Compound  Symmetry  System  Theory  Highest long-lived on-site d-electron moment in the paramagnetic (PM) phase [Bohr magnetons]  Largest instantaneous d-electron local moment [Bohr magnetons]
Gd2Mn2O7  C2/m  on the lattice of Gd2Ti2O7  PBEsol+DMFT  2.841  3.119
CrIr2Te4  C2/m  -  PBEsol+DMFT  3.815  3.982